HSE06 run on MgGaF5 (C222_1), F vacancy, on the 8c site with fractional coordinates (0.2, 0.1, 1.0) (remark: further charges may be stable) finished: (1+/0) thermodynamic transition level above the valence band edge = 6.39 eV, (1+/0) thermodynamic transition level below the conduction band edge = 1.94 eV, (0/1−) thermodynamic transition level above the valence band edge = 6.44 eV, (0/1−) thermodynamic transition level below the conduction band edge = 1.89 eV
HSE06 run on high-pressure clinoenstatite (MgSiO3) (C2/c), F on O's site, site 8f at 0.12 0.27 0.13 finished: (1+/1−) thermodynamic transition level above the valence band edge = 5.33 eV, (1+/1−) thermodynamic transition level below the conduction band edge = 1.30 eV
HSE06 run on In4AsP3 (Amm2), interstitial H finished: (1+/0) thermodynamic transition level above the valence band edge = 1.10 eV, (1+/0) thermodynamic transition level below the conduction band edge = 0.00 eV
HSE06 run on wadsleyite (Mg2SiO4) (Imma), Mg vacancy, Wyckoff position 4a (0, 0, 0) finished: (1−/2−) thermodynamic transition level above the valence band edge = 1.24 eV, (1−/2−) thermodynamic transition level below the conduction band edge = 5.39 eV
HSE06 run on ordered Mg0.2Cd0.8S (R3m), Al incorporated on the Mg sublattice finished: (1+/0) thermodynamic transition level above the valence band edge = 2.35 eV, (1+/0) thermodynamic transition level below the conduction band edge = 0.04 eV
DD-RSH-CAM run on Cd3BeS4 (I-42m), In incorporated on the Cd sublattice, Wyck. 4d, x/a = 0, y/b = 0.5, z/c = 0.25 (remark: further charges may be stable) finished: (1+/0) thermodynamic transition level above the valence band edge = 3.21 eV, (1+/0) thermodynamic transition level below the conduction band edge = 0.04 eV
r2SCAN with HSE06 band edges run on CdP2 (Pna21), P vacancy, site 4a at 0.01 0.73 0.15 finished: (1+/0) thermodynamic transition level above the valence band edge = 0.93 eV, (1+/0) thermodynamic transition level below the conduction band edge = 1.19 eV, (0/1−) thermodynamic transition level above the valence band edge = 1.08 eV, (0/1−) thermodynamic transition level below the conduction band edge = 1.03 eV, (1−/2−) thermodynamic transition level above the valence band edge = 1.90 eV, (1−/2−) thermodynamic transition level below the conduction band edge = 0.21 eV
r2SCAN with HSE06 band edges run on wurtzite AlN, Pd incorporated on the Al sublattice finished: (1−/2−) thermodynamic transition level above the valence band edge = 3.77 eV, (1−/2−) thermodynamic transition level below the conduction band edge = 1.83 eV, (2−/3−) thermodynamic transition level above the valence band edge = 4.47 eV, (2−/3−) thermodynamic transition level below the conduction band edge = 1.13 eV
r2SCAN with HSE06 band edges run on orthorhombic Bi2SiO5 (Cmc2_1), P incorporated on the Si sublattice finished: (1+/1−) thermodynamic transition level above the valence band edge = 3.75 eV, (1+/1−) thermodynamic transition level below the conduction band edge = 0.27 eV
HSE06 run on 4H-SiC, Cl incorporated on the C sublattice next to Mg incorporated on the Si sublattice (remark: at or just beyond a band edge in HSE06) finished: (2+/1+) thermodynamic transition level above the valence band edge = 0.00 eV, (2+/1+) thermodynamic transition level below the conduction band edge = 3.14 eV
r2SCAN+rVV10 with HSE06 band edges run on Tl2HfSe3 (P2_1/m), Hf vacancy (remark: further charges may be stable) finished: (0/4−) thermodynamic transition level above the valence band edge = 0.12 eV, (0/4−) thermodynamic transition level below the conduction band edge = 0.91 eV
r2SCAN with HSE06 band edges run on Ti2Ir2BiAs (Pm), Si incorporated on the As sublattice, Wyckoff position 1a (0.99, 0, 0.51) finished: (0/1−) thermodynamic transition level above the valence band edge = 0.01 eV, (0/1−) thermodynamic transition level below the conduction band edge = 1.23 eV